First-principles data

compound & space group & functional & ρ [g/cm^3] & mean NN distance [angstrom] & unit cell dimension a [angstrom] & unit cell dimension c [angstrom] & mean Te-site bond distance (CN = 3) [angstrom] \\
\hline
InGaTe2 & P-6m2 & PBE+D3(BJ) & 5.614 & 2.694 & 4.199 & 17.04 & 2.774 \\